First-principles data

Compound & Symmetry & Case & Method & Remark & Result \\
\hline
Σ9 (221)[1$\bar{1}$0] symmetric tilt grain boundary in face-centred cubic Al with Cd replacing Al at the boundary & - & one Cd atom per 0.48 nm² of boundary, pulled along its normal at 0 K with the lateral lattice held, 80-site bicrystal 5.6 Å across at its narrowest with boundaries 14 Å apart & GGA-PBEsol & not checked against measurements; the clean boundary gave way in part first, so it may depend much on the loading steps; too small to tell from the scatter between runs & relative change in ideal tensile strength σ$_{max}$ from the clean-boundary value -2.6 % \\
amorphous indium gallium oxide with an atomic In:Ga ratio of 2:1 & - & In atom (bonded to 6 O; 3.51 Å from the defect) at interstitial H (charge -1; as a hydroxyl; nearest metals In at 2.4 Å, In at 2.5 Å, In at 2.5 Å, In at 2.9 Å and Ga at 3.2 Å) & LAK on r²SCAN geometries & such values missed their lab check, which had only other elements; a learned potential made the glass; it may ionize in a larger cell; metals trap two of the electrons, and in HSE06 such forms are almost never as stable as charge +1; includes a lasting rearrangement of the glass & ¹¹⁵In C_Q 234 MHz \\
Ruddlesden-Popper-type Ba$_3$Hf$_2$O$_7$ & - & (001) film at -2% biaxial strain, space group Ccce, the ideal Ruddlesden-Popper cell's axes a ≤ b & PBEsol on r²SCAN+rVV10 geometries & this method missed its lab check; its symmetry isn't settled & electronic dielectric constant along a 4.56; relative permittivity at optical frequencies for E ∥ b 4.56; ε$_∞$ (E ∥ c) 4.56 \\
dissociation step *CCHCHCCHC → *CCHCHC + *CHC on the (110) facet of RuAl terminated by both Al and Ru & - & - & optB88-vdW//rev-vdW-DF2 & not checked against measurements & ΔE$_{rxn}$ (species adsorbed separately) -0.10 eV \\
clean nickel (111) surface & - & ordered monolayer of the thiol C8H18S (R-SH → RS* + ½ H2, R = octyl), 4.81 molecules per nm², 1 per cell & optB88-vdW on rev-vdW-DF2 geometries & not checked against measurements; noisy by about 0.05 eV & substrate work function before coating 5.38 eV \\
Si(110), with one H on each top Si atom & - & etch step (*Si)(*SiH)2Si• + PF5(g) → (*Si)(*SiH)2SiF + PF4(g) (the dangling bond taking F from PF5), 1.25 nm² cell & r²SCAN+rVV10 & - & r(Si–F) (newly formed bond, product) 1.62 Å \\
TiO$_2$ with an amorphous structure & - & reaction Ti-O + CH3OH → Ti-OCH3 + H-O of one molecule with one Ti-O bond, at one 1.96 Å bond picked as typical, with the attacked Ti bonded to 6 O, and the leaving O to 3 Ti at angles of 99° and 102° to the bond & rev-vdW-DF2 on r²SCAN+rVV10 geometries & the same calculation in r2SCAN+rVV10 missed its lab check on reaction energies; a learned potential made the glass; other bonds change too; the search is unsure in glasses with a metal; the attacked bond doesn't fully break & reaction energy relative to the gas-phase molecule and the pristine glass (negative = exothermic) 2.59 eV \\
reaction TiCpCl3* → TiCl3* + (Cp)* on Si-terminated C54-TiSi2(111) precovered with 17.6 Ti per nm² & - & 1.36 nm² cell & rev-vdW-DF2 & this method missed its lab check on clean surfaces' barriers; DFT didn't follow the whole path & E$_{TS}$ relative to the gas-phase reactant -3.86 eV \\
wurtzite AlN & P63mc & Ga on Al's site next to Y on Al's site, charge 0, atom: Y with 5 N at 2.16 to 2.92 Å, part of the defect & r²SCAN ΔSCF & such values missed their lab check, which had only other elements & Y 3d BE shift referenced to the yttrium-on-aluminum defect with charge 0 -0.04 eV; initial-state Y 3d binding-energy shift with respect to the Y_Al defect with charge 0 -0.04 eV; core-hole screening contribution to the Y 3d binding-energy shift with respect to substitutional Y_Al with charge 0 0.00 eV \\
Al$_2$SbAs & P$\bar{4}$m2 & N replacing As ($\mathrm{N_{As}}$), an ordered alloy & DD-RSH-CAM & - & minimum N–Al interatomic distance in charge state 0 2.03 Å; N displacement from the ideal lattice site, charge state 0 0.01 Å \\
bare Rh(111) surface & - & surface Rh atom (bonded to 9 Rh, and to 2 C of the adsorbate; 0.2 Å above the adsorbate-free surface's top heavy atom) beside intact adsorbed dicobalt hexacarbonyl tert-butylacetylene, coverage 1.01 per nm² & r²SCAN on r²SCAN+rVV10 geometries & partly dissociated, with a bond stretched by over 18%; at best metastable, as a reacted form is lower & Bader atomic charge q(Rh) in the electronic ground state 0.08 e; Bader atomic charge q(Rh) in the core-hole final state, hole charge counted -0.04 e \\
TS1 (Si(OH)$_3$-OSi(OH)$_2$F + HF, Si–O cleavage, SiO$_2$ cluster model, aq.) & - & 3 further explicit waters, etchant at 1 mol/L, associative path; at this point: Si-F forms and 2 H transfers & ωB97M-V/SMD//B3LYP-D4 & - & Si-O WBO (bond to leaving group) 0.62; IAO net charge q(Si) of the central atom 1.91 e; intrinsic atomic orbital (IAO) charge of the departing oxygen -1.03 e; Wiberg bond index of the forming Si–F bond 0.23 \\
B4 ZnO & - & Na-N pair ($\mathrm{Na_{Zn}}$–$\mathrm{N_{O}}$), charge -1, spin 1/2, about C3v symmetry, nucleus: Zn with 4 O at 1.97 to 2.00 Å, 2.89 Å from the atom with the most spin & PBEsol on HSE06 geometries & - & eQV_zz/h (⁶⁷Zn) 5.56 MHz; site spin magnetisation (Voronoi-cell integration) 0.005 electrons \\
HfZrO4 & Pc & Ga on Hf's site next to La on Hf's site, polar orthorhombic phase, Hf and Zr in alternate (001) planes, charge -1, spin 1/2, about C1 symmetry, nucleus: O with 2 Hf at 2.07 to 2.12 Å and 1 Zr at 2.15 Å, 2.62 Å from the atom with the most spin & DD-PBE0 on HSE06 geometries & this charge is never the stable one & Fermi contact hyperfine coupling a$_{iso}$ of ¹⁷O -6.88 MHz; anisotropic part b of the ¹⁷O hyperfine interaction (A∥ = a$_{iso}$ + 2b) -6.71 MHz; ¹⁷O quadrupolar coupling constant C$_Q$ 1.60 MHz; site spin magnetisation (Voronoi-cell integration) 0.038 electrons \\
bare Co(0001) surface & - & C atom (bonded to H, 2 C and Ru; one of 5 alike) of intact adsorbed RuCp2, coverage 1.19 per nm² & RPBE ΔSCF on r²SCAN+rVV10 geometries & not checked against measurements; partly dissociated, with a bond stretched by over 18%; at best metastable, as a reacted form is lower & C 1s core-level shift relative to C bonded to H, 2 C and Ru in gas-phase RuCp2 (adsorbate-free surface's work function added) -0.57 eV \\
β-Si3N4(0001) with 6.0 OH and 6.0 NH per nm² & - & loss peak (mostly the N-H stretch of hydrogen-bonded NH bonded to two Si) in the infrared difference spectrum (after less before, reacting groups only, field normal to the surface, 20 cm-1 line width) of the step O-H* + SiMe3(NMe2) → O-SiMe3* + HNMe2, 1.5 nm² cell & r²SCAN+rVV10 & not checked against measurements; the product may have lower forms & decrease in IR intensity per cell (single-line equivalent, matched by peak height) 10 km/mol \\
monoclinic HfO2 & P21/c & In on Hf's site next to Ta on Hf's site, charge 0 & r²SCAN & such values missed their lab check, which had only other elements & Hf 4f XPS binding energy shift from the pristine host (initial-state approximation, one atom 4.4 Å away from the defect center) -0.05 eV; Hf 4f XPS binding energy shift from the pristine host (initial-state approximation, one atom 4.5 Å away from the defect center) 0.09 eV \\
amorphous indium zinc oxide with an atomic In:Zn ratio of 5:1 & - & In atom (bonded to 5 O; 2.52 Å from the defect) at an O vacancy holding two H (charge +2; as one H on metal and a hydroxyl; the missing O was bonded to 2 In and 1 Zn; nearest metals Zn at 1.8 Å, In at 2.2 Å, In at 2.5 Å, In at 3.4 Å and In at 3.4 Å) & LAK on r²SCAN geometries & such values missed their lab check, which had only other elements; a learned potential made the glass & ¹¹⁵In C_Q -261 MHz \\
Ge diffusion along the Σ5 (210)[001] symmetric tilt grain boundary in fcc Ir & - & - & RPBE & the same calculation in r2SCAN missed its lab check & Ge_Ir–V_Ir pair migration barrier along [001] 1.39 eV; Ge_Ir–V_Ir pair migration barrier along [1$\bar{2}$0] 1.81 eV; E$_m$^[001] (Ge interstitial/interstitialcy) 1.13 eV; E$_m$^[1$\bar{2}$0] (Ge interstitial/interstitialcy) 1.94 eV \\
scission of surface-bound CHCCHCHCHC into surface-bound CCHCHCHC and CH on Pt(111) & - & - & RPBE//rev-vdW-DF2 & not checked against measurements & ΔE$_{rxn}$ (species adsorbed separately) -0.38 eV \\
3R-MoS$_2$ & R3m & vanadium replacing Mo, with the pure elements as reservoirs & rev-vdW-DF2 with HSE06 band edges & not checked against measurements & energy of defect formation with the Fermi level at the gap centre -0.50 eV; favored charge state for the Fermi level at the gap center -1 e \\
subsurface interstitial S under the Co/Si-terminated CoSi2(110) surface & - & 1.2 S atoms/nm², most stable site up to 2.15 Å deep & rev-vdW-DF2 & metastable, as a structure with a displaced host atom lies over 1 eV lower & ν$_{min}$(S) (lowest of 3 modes, fixed host) 238 cm-1; middle of the three vibrational frequencies of S (host atoms fixed) 348 cm-1; highest of the three S normal-mode frequencies in a rigid host 362 cm-1 \\
diamond-cubic Ge & Fd-3m & As on Ge's site next to a vacancy of Ge, at the measured lattice, charge -2, spin 1/2, about Cs symmetry, nucleus: As with 3 Ge at 2.47 to 2.48 Å, part of the defect, 3.52 Å from the atom with the most spin & HSE06 & probably depends on the cell's size; sensitive to the k-mesh & arsenic-75 quadrupolar coupling constant C$_Q$ -87.1 MHz; nuclear quadrupole coupling asymmetry η 0.17; site spin magnetisation (Voronoi-cell integration) 0.006 electrons; atomic d spin population ρ$_d$ (PAW sphere) 0.001 electrons \\
W & Pm$\bar{3}$n & Sb diffusing by the vacancy mechanism, on W's site, paired with a vacancy of W & r²SCAN & - & Bader charge on Sb at the saddle point -0.56 e; local magnetic moment on Sb in the transition state 0 μ_B; relaxation volume ΔV$_{rel}$ at the transition state -2.8 Å³; shortest Sb–W separation in the transition-state geometry 2.77 Å \\
iodine adatom on a free-standing trigonal-prismatic (2H) MoSe$_2$ monolayer & - & - & rev-vdW-DF2 & such values missed their lab check & charge-state transition level (0/+) referenced to the VBM -0.17 eV; donor ionization energy (0/+) 1.66 eV; charge-state transition energy E(+1/0) on the absolute vacuum scale -5.70 eV; acceptor ionization energy (-/0) 0.80 eV; charge-state transition level (-/0) under the CBM 0.69 eV; charge-state transition energy E(0/-1) on the absolute vacuum scale -4.73 eV \\
TiB2 & P6/mmm & Ir on B's site & optB86b-vdW on r²SCAN geometries & not checked against measurements; may not be converged with the cell's size & dissolution energy of Ir with elemental bulk Ir and B as reference states 6.36 eV \\
heavily doped AlSb (F-43m) with 1.56% substitution of Al by Be ([Be] = 2.7×10²⁰ cm⁻³) & - & periodic array of neutral dopants, at the undoped r2SCAN+rVV10 lattice, no spin-orbit coupling & LAK on r²SCAN geometries & not checked against measurements & valence band maximum relative to the Fermi level 0.114 eV; Fermi level position below the conduction band minimum 1.741 eV \\
polar orthorhombic (Pca21) Hf$_{0.5}$Zr$_{0.5}$O$_2$ with Y on 3.12% of the cation sites and F on 1.56% of the anion sites & - & stress-free, one quasi-random Zr16Hf15YO63F cell & r²SCAN+rVV10 & not checked against measurements & B$_H$ 218 GPa; shear modulus (Voigt–Reuss–Hill average) 113 GPa \\
ZrSi2 & Cmcm & V migration by the vacancy mechanism, on Zr's site, paired with a vacancy of Zr, axes c < a < b & PBEsol on r²SCAN geometries & not checked against measurements; an upper bound; activation energies built on it missed their lab check & activation energy for migration in the [100] direction 4.83 eV; upper bound on the migration barrier within the (010) plane 4.99 eV; upper bound on the migration barrier for three-dimensional diffusion 5.93 eV; E$_{saddle}$,max (solute hops) − E$_{min}$ (solute–vacancy pair) 4.09 eV \\
free-standing (011) slab of polar orthorhombic (Pca21) ZrO$_2$ with 10 cation layers & - & polar axis c, bare & r²SCAN+rVV10 & not checked against measurements; it may have no barrier to the lower form; only metastable & cation interlayer distance d_7,8, counted from the positive polar face 1.682 Å; cation interlayer distance d_8,9, counted from the positive polar face 2.003 Å; cation interlayer distance d_9,10, counted from the positive polar face 1.487 Å \\
4H-SiC & - & N-Mg pair ($\mathrm{N_{C}}$–$\mathrm{Mg_{Si}}$), 4H polytype, charge +1, spin 1, on the hexagonal site of C and the quasi-cubic site of Si, about Cs symmetry, nucleus: Si with 4 C at 1.85 to 1.88 Å, 1.85 Å from the atom with the most spin, mean of 2 alike, the lower in isotropic coupling's size of 2 such & HSE06 & the isotropic part lacks core polarization & smallest-magnitude principal value of the ²⁹Si hyperfine tensor 11.2 MHz; middle principal silicon-29 HFC value by magnitude 12.5 MHz; largest-magnitude principal value of the ²⁹Si hyperfine tensor 13.0 MHz \\
gas-phase ligand exchange Sc(Me-amd)Cp2 + Si2H6 → ScHCp2 + CH3NC(CH3)N(CH3)SiH2SiH3 & - & Me-amd: N,N'-dimethylacetamidinate & transition-state theory with Eckart tunneling on ωB97M-V//ωB97X-D3(BJ) & not checked against measurements & log10 of the ratio of reaction rate to collision rate at 100 °C in the high-pressure limit -19.0; log10 of the ratio of reaction rate to collision rate at 200 °C in the high-pressure limit -15.0; log10 of the ratio of reaction rate to collision rate at 300 °C in the high-pressure limit -13.3; log10 of the ratio of reaction rate to collision rate at 400 °C in the high-pressure limit -12.3 \\